First-principles data

Compound & Symmetry & Functional & ΔH$_{mix}$ from the Fm$\bar{3}$m end members Ca and Sr [meV/atom] \\
\hline
tetragonal ordered Sr$_{0.5}$Ca$_{0.5}$ & P4/mmm & PET-OMat-S (machine-learned potential) & 17.54 \\